Computed values

| Formula | Space group | Theory | Mean density of states in a window of roughly ±0.2 eV centred on E_F [states/eV per atom] |
|---|---|---|---|
| Zr₂Co₂Al | Immm, orthorhombic | r2SCAN+rVV10 | 0.850 |